r²SCAN predicts that an In atom (bonded to 6 O; 3.91 Å from the defect) at an O vacancy (charge 0; the missing O was bonded to 2 In and 2 Ga; nearest metals Ga at 1.8 Å, In at 1.9 Å, Ga at 2.2 Å, In at 2.7 Å and Ga at 3.3 Å) in indium gallium oxide (amorphous, 3 In per 1 Ga) (remark: not checked against measurements; a learned potential made the glass; it may ionize in a larger cell; with the core hole its sign may differ) has an In 1s binding energy shift in the initial-state approximation, relative to the In mean in the pristine film of -0.14 eV and an initial-state In 1s core-level shift (CLS) from the same atom's binding energy in the pristine structure of 0.07 eV. r²SCAN gives an In atom (bonded to 5 O and 1 H; to 6 O without the defect; 2.18 Å from the defect) at an O vacancy holding one H (charge +1; as H on metal; the missing O was bonded to 2 In and 1 Ga; nearest metals Ga at 1.8 Å, In at 2.2 Å, In at 3.0 Å, Ga at 3.7 Å and Ga at 3.7 Å) in InGaZnO$_4$ (amorphous) (remark: not checked against measurements; a learned potential made the glass; without the cell's charged background, about 0.2 eV higher per unit of positive charge; with the core hole its sign may differ) an In 1s binding energy shift in the initial-state approximation, relative to the In mean in the pristine film of 0.12 eV and an initial-state In 1s core-level shift (CLS) from the same atom's binding energy in the pristine structure of 0.61 eV. r²SCAN gives an In atom (neighbours O at 2.09, 2.13, 2.14, 2.16, 2.28 and 2.60 Å; nearest metal In at 3.23 Å) in In$_2$O$_3$ (amorphous) (quenched, defect-free, sample ID 4) (remark: not checked against measurements; a learned potential made the glass) an In 1s binding energy shift in the initial-state approximation, relative to the In mean in the pristine film of 0.12 eV. r²SCAN gives an In atom (with a share of the trapped electrons; neighbours O at 2.19, 2.31, 2.38 and 2.46 Å; nearest metal Zn at 3.14 Å; 3.68 Å from the defect) at interstitial H (charge -1; as a hydroxyl; nearest metals In at 2.5 Å, Zn at 2.7 Å, In at 2.8 Å, In at 2.8 Å and In at 3.1 Å) in amorphous In-Ga-Zn-O (In:Ga:Zn = 2:1:3) (remark: not checked against measurements; a learned potential made the glass; it may ionize in a larger cell; metals trap two of the electrons, and in HSE06 such forms are almost never as stable as charge +1; includes a lasting rearrangement of the glass; without the cell's charged background, about 0.2 eV higher per unit of positive charge; with the core hole its sign may differ) an In 1s binding energy shift in the initial-state approximation, relative to the In mean in the pristine film of 0.15 eV and an initial-state In 1s core-level shift (CLS) from the same atom's binding energy in the pristine structure of -0.02 eV. r²SCAN predicts that an In atom (bonded to 5 O and 1 H; to 5 O without the defect; 1.96 Å from the defect) at an O vacancy holding one H (charge +1; as H on metal; the missing O was bonded to 3 In and 1 Ga; nearest metals In at 2.0 Å, Ga at 2.0 Å, In at 2.7 Å, In at 3.3 Å and Ga at 3.6 Å) in amorphous In-Ga-Zn oxide (In:Ga:Zn = 2:1:1) (remark: not checked against measurements; a learned potential made the glass; without the cell's charged background, about 0.2 eV higher per unit of positive charge; with the core hole its sign may differ) has an In 1s binding energy shift in the initial-state approximation, relative to the In mean in the pristine film of 0.45 eV and an initial-state In 1s core-level shift (CLS) from the same atom's binding energy in the pristine structure of 0.32 eV. r²SCAN predicts that an In atom (bonded to 6 O; 3.68 Å from the defect) at an O vacancy (charge 0; the missing O was bonded to 3 In and 1 Zn; nearest metals Zn at 1.9 Å, In at 2.0 Å, In at 2.1 Å, In at 2.3 Å and In at 3.7 Å) in amorphous In-Ga-Zn-O (In:Ga:Zn = 4:1:1) (remark: not checked against measurements; a learned potential made the glass; it may ionize in a larger cell; with the core hole its sign may differ) has an In 1s binding energy shift in the initial-state approximation, relative to the In mean in the pristine film of -0.07 eV and an initial-state In 1s core-level shift (CLS) from the same atom's binding energy in the pristine structure of 0.07 eV. r²SCAN gives an In atom (bonded to 5 O and 1 H; to 6 O without the defect; 2.38 Å from the defect) at an O vacancy holding two H (charge 0; as two H on metals; the missing O was bonded to 3 In and 1 Zn; nearest metals In at 2.0 Å, In at 2.5 Å, Zn at 2.5 Å, In at 2.7 Å and In at 2.8 Å) in amorphous In-Ga-Zn-O (In:Ga:Zn = 5:1:3) (remark: not checked against measurements; a learned potential made the glass; includes a lasting rearrangement of the glass; with the core hole its sign may differ) an In 1s binding energy shift in the initial-state approximation, relative to the In mean in the pristine film of 0.11 eV and an initial-state In 1s core-level shift (CLS) from the same atom's binding energy in the pristine structure of -0.15 eV. r²SCAN predicts that an In atom (bonded to 6 O; to 5 O without the defect; 2.90 Å from the defect) at interstitial H (charge -1; as a hydroxyl; nearest metals Zn at 2.4 Å, Zn at 2.5 Å, In at 2.8 Å, In at 2.9 Å and In at 2.9 Å) in amorphous In-Ga-Zn-O (In:Ga:Zn = 2:2:1) (remark: not checked against measurements; a learned potential made the glass; metals trap two of the electrons, and in HSE06 such forms are almost never as stable as charge +1; includes a lasting rearrangement of the glass; without the cell's charged background, about 0.2 eV higher per unit of positive charge; with the core hole its sign may differ) has an In 1s binding energy shift in the initial-state approximation, relative to the In mean in the pristine film of 0.44 eV and an initial-state In 1s core-level shift (CLS) from the same atom's binding energy in the pristine structure of -0.10 eV. r²SCAN predicts that an In atom (with a share of the trapped electrons; neighbours O at 2.09, 2.15, 2.34 and 2.37 Å; nearest metal Zn at 3.14 Å; 1.75 Å from the defect) at an O vacancy (charge 0; the missing O was bonded to 2 In and 1 Zn; nearest metals In at 1.7 Å, In at 1.9 Å, Zn at 2.1 Å, In at 3.4 Å and In at 3.5 Å) in amorphous In-Ga-Zn-O (In:Ga:Zn = 10:1:1) (remark: not checked against measurements; a learned potential made the glass; it may ionize in a larger cell; with the core hole its sign may differ) has an In 1s binding energy shift in the initial-state approximation, relative to the In mean in the pristine film of 0.01 eV and an initial-state In 1s core-level shift (CLS) from the same atom's binding energy in the pristine structure of 0.51 eV. r²SCAN predicts that an In atom (bonded to 5 O; 3.11 Å from the defect) at interstitial H (charge -1; as H on metal; nearest metals In at 1.8 Å, In at 2.6 Å, In at 2.7 Å, In at 3.0 Å and In at 3.1 Å) in indium zinc oxide (amorphous, 5 In per 1 Zn) (remark: not checked against measurements; a learned potential made the glass; usually not the lowest form at this charge; without the cell's charged background, about 0.2 eV higher per unit of positive charge; with the core hole its sign may differ) has an In 1s binding energy shift in the initial-state approximation, relative to the In mean in the pristine film of 0.15 eV and an initial-state In 1s core-level shift (CLS) from the same atom's binding energy in the pristine structure of -0.05 eV. r²SCAN gives an In atom (bonded to 5 O and 1 H; to 6 O without the defect; 2.18 Å from the defect) at an O vacancy holding one H (charge +1; as H on metal; the missing O was bonded to 1 In, 1 Ga and 1 Zn; nearest metals Ga at 1.8 Å, Zn at 1.9 Å, In at 2.2 Å, In at 3.5 Å and Ga at 3.5 Å) in amorphous In-Ga-Zn-O (In:Ga:Zn = 2:1:2) (remark: not checked against measurements; a learned potential made the glass; without the cell's charged background, about 0.2 eV higher per unit of positive charge; with the core hole its sign may differ) an In 1s binding energy shift in the initial-state approximation, relative to the In mean in the pristine film of 0.15 eV and an initial-state In 1s core-level shift (CLS) from the same atom's binding energy in the pristine structure of 0.65 eV. r²SCAN predicts that an In atom (bonded to 6 O; 2.82 Å from the defect) at interstitial H (charge -1; as a hydroxyl; nearest metals In at 2.6 Å, In at 2.8 Å, Ga at 2.9 Å, Ga at 3.0 Å and Ga at 3.4 Å) in amorphous In-Ga oxide (In:Ga = 1:2) (remark: not checked against measurements; a learned potential made the glass; metals trap two of the electrons, and in HSE06 such forms are almost never as stable as charge +1; without the cell's charged background, about 0.2 eV higher per unit of positive charge; with the core hole its sign may differ) has an In 1s binding energy shift in the initial-state approximation, relative to the In mean in the pristine film of 0.46 eV and an initial-state In 1s core-level shift (CLS) from the same atom's binding energy in the pristine structure of 0.17 eV. r²SCAN predicts that an In atom (bonded to 5 O; 3.85 Å from the defect) at interstitial H (charge -1; as H on metal; nearest metals Zn at 1.7 Å, In at 1.9 Å, In at 2.8 Å, Zn at 3.0 Å and Zn at 3.2 Å) in amorphous In-Ga-Zn-O (In:Ga:Zn = 3:1:2) (remark: not checked against measurements; a learned potential made the glass; usually not the lowest form at this charge; includes a lasting rearrangement of the glass; without the cell's charged background, about 0.2 eV higher per unit of positive charge; with the core hole its sign may differ) has an In 1s binding energy shift in the initial-state approximation, relative to the In mean in the pristine film of 0.35 eV and an initial-state In 1s core-level shift (CLS) from the same atom's binding energy in the pristine structure of 0.03 eV. r²SCAN gives an In atom (bonded to 5 O; 3.05 Å from the defect) at an O vacancy (charge 0; the missing O was bonded to 2 In and 1 Ga; nearest metals In at 1.7 Å, In at 1.8 Å, Ga at 2.4 Å, In at 3.0 Å and Ga at 3.4 Å) in amorphous In-Ga-Zn oxide (In:Ga:Zn = 3:2:1) (remark: not checked against measurements; a learned potential made the glass; with the core hole its sign may differ) an In 1s binding energy shift in the initial-state approximation, relative to the In mean in the pristine film of 0.24 eV and an initial-state In 1s core-level shift (CLS) from the same atom's binding energy in the pristine structure of -0.02 eV. r²SCAN gives an In atom (bonded to 6 O; 3.48 Å from the defect) at an O vacancy holding two H (charge 0; as two H on metals; the missing O was bonded to 2 In and 2 Zn; nearest metals Zn at 1.9 Å, Zn at 2.3 Å, In at 2.4 Å, In at 2.6 Å and Zn at 2.7 Å) in indium zinc oxide (amorphous, 1 In per 3 Zn) (remark: not checked against measurements; a learned potential made the glass; includes a lasting rearrangement of the glass; with the core hole its sign may differ) an In 1s binding energy shift in the initial-state approximation, relative to the In mean in the pristine film of 0.05 eV and an initial-state In 1s core-level shift (CLS) from the same atom's binding energy in the pristine structure of -0.03 eV. r²SCAN gives an In atom (bonded to 6 O; 3.35 Å from the defect) at an O vacancy (charge 0; the missing O was bonded to 2 In and 2 Ga; nearest metals In at 2.0 Å, In at 2.0 Å, Ga at 2.1 Å, Ga at 2.5 Å and Ga at 3.1 Å) in indium gallium oxide (amorphous, 1 In per 5 Ga) (remark: not checked against measurements; a learned potential made the glass; with the core hole its sign may differ) an In 1s binding energy shift in the initial-state approximation, relative to the In mean in the pristine film of -0.04 eV and an initial-state In 1s core-level shift (CLS) from the same atom's binding energy in the pristine structure of -0.10 eV. r²SCAN predicts that an In atom (bonded to 6 O; 3.91 Å from the defect) at an O vacancy holding one H (charge +1; as H on metal; the missing O was bonded to 1 In and 3 Zn; nearest metals Zn at 1.8 Å, In at 2.1 Å, Zn at 2.4 Å, Zn at 2.4 Å and In at 3.6 Å) in amorphous In-Ga-Zn-O (In:Ga:Zn = 5:1:6) (remark: not checked against measurements; a learned potential made the glass; without the cell's charged background, about 0.2 eV higher per unit of positive charge; with the core hole its sign may differ) has an In 1s binding energy shift in the initial-state approximation, relative to the In mean in the pristine film of -0.50 eV and an initial-state In 1s core-level shift (CLS) from the same atom's binding energy in the pristine structure of -0.02 eV. r²SCAN predicts that an In atom (bonded to 5 O; to 6 O without the defect; 3.34 Å from the defect) at interstitial H (charge -1; as a hydroxyl; nearest metals Zn at 2.4 Å, Zn at 2.5 Å, Zn at 2.5 Å, Zn at 2.5 Å and Zn at 2.6 Å) in indium zinc oxide (amorphous, 1 In per 5 Zn) (remark: not checked against measurements; a learned potential made the glass; it may ionize in a larger cell; metals trap two of the electrons, and in HSE06 such forms are almost never as stable as charge +1; without the cell's charged background, about 0.2 eV higher per unit of positive charge; with the core hole its sign may differ) has an In 1s binding energy shift in the initial-state approximation, relative to the In mean in the pristine film of -0.07 eV and an initial-state In 1s core-level shift (CLS) from the same atom's binding energy in the pristine structure of 0.12 eV. r²SCAN gives an In atom (bonded to 6 O; 3.89 Å from the defect) at interstitial H (charge -1; as a hydroxyl; nearest metals In at 2.6 Å, In at 2.6 Å, Zn at 2.7 Å, In at 2.7 Å and In at 2.9 Å) in amorphous In-Zn oxide (In:Zn = 1:1) (remark: not checked against measurements; a learned potential made the glass; it may ionize in a larger cell; metals trap two of the electrons, and in HSE06 such forms are almost never as stable as charge +1; without the cell's charged background, about 0.2 eV higher per unit of positive charge; with the core hole its sign may differ) an In 1s binding energy shift in the initial-state approximation, relative to the In mean in the pristine film of -0.09 eV and an initial-state In 1s core-level shift (CLS) from the same atom's binding energy in the pristine structure of 0.04 eV. r²SCAN predicts that an In atom (bonded to 5 O; to 6 O without the defect; 2.53 Å from the defect) at an O vacancy (charge +2; the missing O was bonded to 1 In, 1 Ga and 1 Zn; nearest metals Zn at 2.4 Å, In at 2.5 Å, Ga at 2.8 Å, Zn at 3.1 Å and Zn at 3.3 Å) in amorphous In-Ga-Zn-O (In:Ga:Zn = 1:3:2) (remark: not checked against measurements; a learned potential made the glass; without the cell's charged background, about 0.2 eV higher per unit of positive charge; with the core hole its sign may differ) has an In 1s binding energy shift in the initial-state approximation, relative to the In mean in the pristine film of 0.14 eV and an initial-state In 1s core-level shift (CLS) from the same atom's binding energy in the pristine structure of 0.09 eV. r²SCAN predicts that an In atom (bonded to 4 O; to 6 O without the defect; 2.49 Å from the defect) at an O vacancy holding one H (charge +1; as H on metal; the missing O was bonded to 4 In; nearest metals In at 1.9 Å, In at 2.2 Å, In at 2.5 Å, Zn at 2.9 Å and In at 2.9 Å) in indium zinc oxide (amorphous, 1 In per 2 Zn) (remark: not checked against measurements; a learned potential made the glass; without the cell's charged background, about 0.2 eV higher per unit of positive charge; with the core hole its sign may differ) has an In 1s binding energy shift in the initial-state approximation, relative to the In mean in the pristine film of 0.39 eV and an initial-state In 1s core-level shift (CLS) from the same atom's binding energy in the pristine structure of 0.35 eV. r²SCAN predicts that an In atom (bonded to 4 O and 1 H; to 5 O without the defect; 2.06 Å from the defect) at an O vacancy holding one H (charge +1; as H on metal; the missing O was bonded to 2 In and 1 Zn; nearest metals In at 2.0 Å, Zn at 2.1 Å, In at 2.1 Å, Ga at 3.5 Å and In at 3.5 Å) in amorphous In-Ga-Zn-O (In:Ga:Zn = 4:2:3) (remark: not checked against measurements; a learned potential made the glass; without the cell's charged background, about 0.2 eV higher per unit of positive charge; with the core hole its sign may differ) has an In 1s binding energy shift in the initial-state approximation, relative to the In mean in the pristine film of 0.53 eV and an initial-state In 1s core-level shift (CLS) from the same atom's binding energy in the pristine structure of 0.72 eV. r²SCAN gives an In atom (neighbours O at 2.01, 2.18, 2.25, 2.49 and 2.58 Å; H at 1.82 Å; nearest metal In at 3.04 Å; 1.82 Å from the defect) at an O vacancy holding two H (charge 0; as two H on metals; the missing O was bonded to 3 In; nearest metals In at 2.1 Å, In at 2.1 Å, In at 2.1 Å, Ga at 3.2 Å and Zn at 3.7 Å) in amorphous In-Ga-Zn oxide (In:Ga:Zn = 1:2:1) (remark: not checked against measurements; a learned potential made the glass; with the core hole its sign may differ) an In 1s binding energy shift in the initial-state approximation, relative to the In mean in the pristine film of 0.53 eV and an initial-state In 1s core-level shift (CLS) from the same atom's binding energy in the pristine structure of 0.57 eV.